Computed values

1. wurtzite aluminum arsenide: HSE calculated widest gap in the density of states around E_F 2.435 eV, calculated energy separation between the highest filled and lowest empty states 2.435 eV [lab value: AlAs (zinc blende, F-43m): band gap 2.15 eV (300 K, indirect)]